Computed values

According to r2SCAN+rVV10 shifted to the HSE06 gap, AgMn2InSe4 (I-42m) has a static refractive index n(0) of 2.53, an electronic part of the relative permittivity (εel) of 6.42, an index of refraction at 589 nm of 2.84, a static electronic birefringence of 0.012, a birefringence at 589 nm of 0.032 and a direct absorption onset at α = 1 μm⁻¹ of 2.24 eV.
According to r2SCAN+SOC, NaBaAs (P-62m) has a SOC-induced valence-band spin splitting of 0.00 meV and a conduction-band spin splitting of 0.00 meV.
According to DFT (r2SCAN), ScZnGa (Imm2) has an elastic tensor component C44 of 71.2 GPa, an elastic tensor component C55 of 77.8 GPa and an elastic tensor component C66 of 73.3 GPa.
At the DFT (r2SCAN) level, RuZn2Al (Immm) shows a Ru 4d contribution to N(EF) in states per eV per Ru atom of 0.31, a Zn 3d contribution to N(EF) in states per eV per Zn atom of 0.005 and an Al 3p contribution to N(EF) in states per eV per Al atom of 0.13.
At the r2SCAN+rVV10 level, Rb3Ca2MgCl9 (P-3m1) shows an average electron effective mass of 0.42 m_0.
At the DFT (r2SCAN) level, Ba2MgPd4Sn3 (P-4m2) shows an absorptive part of the interband relative permittivity at 3 eV of 6.5 and an absorptive part of the interband relative permittivity at 5 eV of 5.3.
At the DFT (r2SCAN) level, Na3B3O5(OH)2 (Pnma) shows an energy spacing of the two uppermost valence bands of 0.00 eV.
At the DFT (r2SCAN) level, Ag2AuSiS4 (I-42m) shows a σ_abs/V for a small spherical nanoparticle in water at λ = 400–700 nm of 5.4 μm²/μm³ and a σ_abs/V for a small spherical nanoparticle in water at λ = 700–1350 nm of 12 μm²/μm³.
At the DFT (r2SCAN) level, Ti6InSb (Pm-3) shows a plasma frequency ωp of 2.76 eV, an rms electron group velocity at EF of 2.85 ×10⁵ m/s, a ρ0 × λ of 19.4 ×10⁻¹⁶ Ω m² and a transport spin polarisation of 18 %.
At the DFT (r2SCAN) level, CaPu2B10O19 (C2) shows a formation energy from the elements of -2.9 eV per atom.
According to DFT (r2SCAN), Ta6Rh5Pd (Immm) has an absorptive part of the interband relative permittivity at 3 eV of 17 and an absorptive part of the interband relative permittivity at 5 eV of 13.
According to DFT (r2SCAN), Hf2Pd3In (Cmmm) has a calculated electronic band gap of 0.0 eV.
At the DFT (r2SCAN) level, La3Pd6Al2 (Im-3m) shows a plasma frequency ωp of 2.16 eV, an rms electron group velocity at EF of 3.13 ×10⁵ m/s, a ρ0 × λ of 36.0 ×10⁻¹⁶ Ω m² and a transport spin polarisation of 43 %.
At the DFT (r2SCAN) level, CaYNi2Ge4 (Amm2) shows an average Bader volume per Ca atom of 13.4 Å^3, an average Bader volume per Y atom of 15.8 Å^3, an average Bader volume per Ni atom of 15.0 Å^3 and an average Bader volume per Ge atom of 21.0 Å^3.
According to DFT (r2SCAN), Y8Rh5C12 (C2/m) has an average Y Bader charge of 1.85 e, an average Rh Bader charge of -0.64 e and an average C Bader charge of -0.96 e.
According to r2SCAN+rVV10 shifted to the HSE06 gap, AlNbBr8 (Cmcm) has a RI at 589 nm (along a) of 2.30, an index of refraction along b at a wavelength of 589 nm of 2.19 and a refractive index at 589 nm for light polarized along c of 2.42.
At the hybrid DFT (HSE06) level, Cr2ZrO7 (Pnnm) shows a calculated electronic band gap of 0.3 eV.
According to DFT (r2SCAN), ordered W0.2Mo0.8 (C2/m) has an absorptive part of the interband relative permittivity at 0.5 eV of 17, an absorptive part of the interband relative permittivity at 0.75 eV of 21, an absorptive part of the interband relative permittivity at 1 eV of 21, an absorptive part of the interband relative permittivity at 1.25 eV of 19, an absorptive part of the interband relative permittivity at 1.5 eV of 21 and an absorptive part of the interband relative permittivity at 2 eV of 30.
According to hybrid DFT (HSE06), Mg3MnO4 (Pm-3m) has a calculated electronic band gap of 3.5 eV.
According to DFT (r2SCAN), Sr2Ta2O7 (Fd-3m) has an energy above the convex hull of 56 meV atom⁻¹, a cohesive energy of the solid of 6.85 eV per atom, a density ρ of 7.16 g/cm3 and a ΔHf (incl. SOC) of -3.271 eV per atom.
According to hybrid DFT (HSE06), Fr2NaFeF6 (Fm-3m) has a calculated direct band gap of 5.33 eV and a calculated band gap including spin-orbit coupling of 5.31 eV.
At the DFT (r2SCAN) level, Ba2Ag4Au3In (P-4m2) shows a cell volume per atom of 25 Å^3/atom.
According to DFT (r2SCAN), Ba2MgAg3Zn4 (P-4m2) has a calculated electronic band gap of 0.0 eV.
At the r2SCAN+rVV10 level, AgAuAl2Te4 (I-4) shows an effective mass of holes in the a–b plane of 0.63 m_0 and a c-axis hole effective mass of 0.35 m_0.
According to r2SCAN+rVV10, CsAgBiCl6 (C2) has an electron effective mass along b of 22 m_0 and an electron effective mass me* along the a direction of 27 m_0.
According to DFT (r2SCAN), ZrTa3 (Cmmm) (remark: metallic, and in good metals electrons carry most of the heat) has a ratio of bulk to shear moduli (K/G) of 3.39, a longitudinal wave velocity of 4.03 km/s, a shear sound velocity of 1.85 km/s, a mean sound velocity vm of 2.09 km/s, a Debye temperature of 233 K and a minimum phonon thermal conductivity of 0.60 W m-1 K-1.
According to DFT (r2SCAN), TlMnUS3 (Cmcm) has a magnitude of the Mn spin magnetic moment with spin-orbit coupling of 3.86 μ_B and a magnitude of the U spin magnetic moment with spin-orbit coupling of 2.12 μ_B.
According to r2SCAN+U+rVV10, Rb2CuMnI6 (Cm) has a Rb 4p orbital occupancy per atom of 6.0, a DOS-weighted average of E − EF over occupied Rb 4p states of -10.59 eV, a Cu 3d orbital occupancy per atom of 9.7, a DOS-weighted average of E − EF over occupied Cu 3d states of -1.94 eV, a Mn 3d orbital occupancy per atom of 5.3 and a DOS-weighted average of E − EF over occupied Mn 3d states of -4.34 eV.
According to DFT (r2SCAN), AlRuO4 (P2_1/c) has a ratio of bulk to shear moduli (K/G) of 2.02, a longitudinal wave velocity of 8.47 km/s, a shear sound velocity of 4.63 km/s, a mean sound velocity vm of 5.16 km/s, a Debye temperature of 718 K and a minimum phonon thermal conductivity of 2.2 W m-1 K-1.
According to r2SCAN+rVV10, Rb2MnSnS4 (I-4) has an average Bader volume per Rb atom of 28.2 Å^3, an average Bader volume per Mn atom of 15.1 Å^3, an average Bader volume per Sn atom of 18.8 Å^3 and an average Bader volume per S atom of 34.3 Å^3.
At the r2SCAN+rVV10 level, YbBiBr6 (R3) shows a Bi-site Vzz of 0.78 ×10²¹ V/m², a ηQ(Bi) of 0.09, a magnitude of CQ(Bi) of 7.96 MHz and a highest zero-field quadrupole resonance frequency of the Bi nuclei of 1.33 MHz.
According to DFT (r2SCAN), ZrNiZn (P-62m) (remark: metallic, and in good metals electrons carry most of the heat) has a ratio of bulk to shear moduli (K/G) of 3.02, a longitudinal wave velocity of 5.18 km/s, a shear sound velocity of 2.48 km/s, a mean sound velocity vm of 2.79 km/s, a Debye temperature of 334 K and a minimum phonon thermal conductivity of 0.91 W m-1 K-1.